First-principles data

Within PBEsol, Mn_Ir (11-fold site) in Ir3 Si2 in No. 164 (on 1 of 18 sublattice sites) is found to have a density of states within about 0.4 eV of the Fermi energy of 0.261 states/eV per atom, a spin polarization near E_F of -22.26 %, a cell spin magnetic moment of 2.315 μ_B and a max. atomic spin moment m_s of 2.332 μ_B.

Within HISS, N_C (site 3 of 4) in C1 Si2 in No. 8 (25% N doping) is found to have a density of states within about 0.4 eV of the Fermi energy of 0.087 states/eV per atom.

Pt5Cu in P4/mmm was studied in PBEsol, where its density of states within about 0.4 eV of the Fermi energy equals 1.326 states/eV per atom.

Within r2SCAN+D3(BJ)-ATM, neutral Zn_Rh (4-fold site) in Ge4 La2 Rh3 Zn1 in No. 115 (30-atom supercell) is found to have a density of states within about 0.4 eV of the Fermi energy of 0.499 states/eV per atom.

Within PBEsol, Ni_Pd in Ba8 Cu1 Pd3 in No. 166 (on 1 of 6 sublattice sites) is found to have a density of states within about 0.4 eV of the Fermi energy of 0.750 states/eV per atom.

P_B in B2 Nb3 Ru5 in No. 127 (on 1 of 8 sublattice sites) was studied in HSE06, where its density of states within about 0.4 eV of the Fermi energy equals 0.239 states/eV per atom.

Within LDA, Ag6SnSb in P-6m2 is found to have a density of states within about 0.4 eV of the Fermi energy of 0.292 states/eV per atom.

N_B in B4 Mg2 Rh5 in No. 69 (8.33% N doping) was studied in HSE06, where its density of states within about 0.4 eV of the Fermi energy equals 0.128 states/eV per atom.

Within r2SCAN, Si8 Ti3 V1 in No. 5 is found to have a density of states within about 0.4 eV of the Fermi energy of 0.344 states/eV per atom.

Within rVV10, Ca1 Ir1 Ni1 P2 in No. 119 is found to have a density of states within about 0.4 eV of the Fermi energy of 0.620 states/eV per atom.

Within EV93, neutral Au_Cu in Au1 Cu4 in No. 12 (30-atom supercell) is found to have a density of states within about 0.4 eV of the Fermi energy of 0.285 states/eV per atom.

When Co1 Fe1 (Pm-3m) is measured, the ordered moment is 2.9 μB (for Fe). Within r2SCAN+rVV10, Co1 Fe1 in No. 187 is found to have a density of states within about 0.4 eV of the Fermi energy of 0.977 states/eV per atom, a spin polarization near E_F of -73.08 % and a max. atomic spin moment m_s of 2.769 μ_B.